| Formula | Case | Method | Remark | Result |
|---|---|---|---|---|
| bare Ag(111) | ordered monolayer of the thiol C12H26S (R-SH → RS* + ½ H2, R = dodecyl), 4.63 molecules per nm², 1 per cell | rev-vdW-DF2 | without the metal adatoms that real thiolates bind | number of gauche bonds in the tails 0 per cell; mean number of bonds to the surface 2 per molecule; mean bond length from the molecule's S to the surface's Ag 2.52 Å |
| 4H-SiC(0001), with one OH on each top Si atom | ordered monolayer of the silanetriol C18H40O3Si (O-H* + R-Si(OH)3 → O-Si(OH)2R* + H2O, R = octadecyl), 3.49 molecules per nm², 2 per cell | rev-vdW-DF2 | on the hexagonally stacked one of this polytype's two terraces; the silanes aren't cross-linked; a proton has passed between the heads, so the equation gives their average form | number of gauche bonds in the tails 1 per cell; mean number of bonds to the surface 1 per molecule; mean bond length from the molecule's Si to the surface's O 1.65 Å |
| pristine Cu2O(111) | ordered monolayer of the amine C8H19N (R-NH2 → RNH2*, R = octyl), 3.23 molecules per nm², 1 per cell | rev-vdW-DF2 | a non-stoichiometric surface may be more stable; includes a rearrangement of the surface | number of gauche bonds in the tails 0 per cell; mean number of bonds to the surface 1 per molecule; bond length from the molecule's N to the surface's Cu 1.93 Å |
| clean Cu(111) | ordered monolayer of the carboxylic acid C12H24O2 (R-COOH → RCOO* + ½ H2, R = undecyl), 4.55 molecules per nm², 1 per cell | rev-vdW-DF2 | - | number of gauche bonds in the tails 0 per cell; mean number of bonds to the surface 2 per molecule; mean bond length from the molecule's O to the surface's Cu 1.99 Å |
| pristine AlN(10-10) | ordered monolayer of the thiol C8H18S (R-SH → RS* + H*, R = octyl, H* on a surface anion), 4.32 molecules per nm², 2 per cell | rev-vdW-DF2 | - | number of gauche bonds in the tails 0 per cell; mean number of bonds to the surface 1.5 per molecule; mean bond length from the molecule's S to the surface's Al 2.39 Å |
| clean W(110) | ordered monolayer of the thiol C11H24S (R-SH → RS* + ½ H2, R = undecyl), 4.04 molecules per nm², 2 per cell | rev-vdW-DF2 | - | number of gauche bonds in the tails 0 per cell; mean number of bonds to the surface 3 per molecule; mean bond length from the molecule's S to the surface's W 2.47 Å |
| bare monoclinic ZrO2(-111) | ordered monolayer of the alcohol C18H38O (R-OH → RO* + H*, R = octadecyl, H* on a surface anion), 2.25 molecules per nm², 1 per cell | rev-vdW-DF2 | - | number of gauche bonds in the tails 0 per cell; mean number of bonds to the surface 1 per molecule; bond length from the molecule's O to the surface's Zr 2.00 Å |
| bare wurtzite ZnO(10-10) | ordered monolayer of the thiol C8H18S (R-SH → RS* + H*, R = octyl, H* on a surface anion), 3.98 molecules per nm², 2 per cell | rev-vdW-DF2 | - | number of gauche bonds in the tails 0 per cell; mean number of bonds to the surface 1.5 per molecule; mean bond length from the molecule's S to the surface's Zn 2.34 Å |